Crystal	Symmetry	System	Functional	E<sub>f</sub> [eV]
Ba3Ge2Si2	Immm	neutral Si vacancy, 35-atom cell, from the pure elements	GGA-PBEsol	0.93
Sc<sub>2</sub>Pd<sub>2</sub>Ag	P4/mbm, tetragonal	neutral boron at an interstitial site, 30-site supercell, all Δμ = 0 relative to the elemental phases	GGA-PBEsol	0.94